rev-vdW-DF2 run on Ge(110) with adsorbed H covering the rest of the surface, band of the antisymmetric Si-Cl stretch of Cl bonded to Si (one mode per cell) at the reacting site after the step SiH2Cl2(g) → SiHCl2* + H* (at two bonded surface atoms (bare Ge and bare Ge)), 1.4 nm² supercell (remark: the product may have lower forms) finished: avg. bond length (stretching bonds) = 2.074 Å
r2SCAN run on Mo in Im-3m, #229, free-standing (110) nanofilm (thickness 0.22 nm), thickness 1 ML, temperature 300 K, current direction [001] (remark: not checked against measurements; the relaxation wasn't fully converged; magnetic here, unlike the bulk, perhaps spuriously; functionals differ widely on its moments) finished: width-normalised Sharvin conductance GSh/W = 8.31 G₀/nm, area-normalized ballistic conductance = 2.89 ×10¹⁵ S/m², ballistic conductance per unit area normalised by its bulk value = 2.35, ratio of electrical conductivity to that of the bulk for a common constant relaxation time = 2.07, G↑/(G↑ + G↓) in the ballistic limit (↑ = majority spin) = 48 %
r2SCAN run on amorphous InGaZnO4 (cooled at 270 K/ps), O atom (bonded to 1 In, 2 Ga and 1 Zn; 3.01 Å from the defect) at an O vacancy holding one H (charge -1; as H on metal; the missing O was bonded to 2 In and 1 Ga; nearest metals In at 1.8 Å, Ga at 2.1 Å, In at 2.4 Å, In at 3.5 Å and Ga at 3.5 Å) (remark: not checked against measurements; a learned potential made the glass; it may ionize in a larger cell; metals trap two of the electrons, and in HSE06 such forms are almost never as stable as charge +1; without the cell's charged background, about 0.2 eV higher per unit of positive charge; with the core hole its sign may differ) finished: initial-state O 1s core-level binding energy shift relative to the O average in the defect-free film = 0.29 eV, ΔEB(O 1s, initial state) with respect to the same site in the defect-free cell = -0.29 eV
PBE0-D3(BJ)/SMD//B3LYP-D4 run on the aqueous cleavage of the Ti-N bond of Ti(OOH)(OH)2-NHTi(OH)3 (a cluster model of titanium nitride in peroxide) by HF with H3O⁺, 3 further explicit waters, etchant at 1 mol/L, its parts already together, a path on which the metal first binds the new group (remark: this method missed its lab check; no saddle was found, so a constrained structure stands in for it; includes the metal's uptake of water; the metal may hold too few waters; forms with a further bridge, which can be much lower, were left out) finished: Gibbs energy at 25 °C of the second transition state, where the titanium–nitrogen bond breaks, referenced to infinitely separated reactants = -26.9 kJ/mol